| formula | system | functional | In–O(carboxyl) Wiberg bond index | lowest In–OH2 Wiberg bond index | highest WBI among the In–H2O bonds |
|---|---|---|---|---|---|
| aqueous [In(C7H5O2)(H2O)5]²⁺ | octahedral, singlet, ligand bound by 1 carboxyl O; ligand, in any protonation state: benzoate | ωB97M-V/SMD//B3LYP-D4 with no outer waters | 0.42 | 0.31 | 0.34 |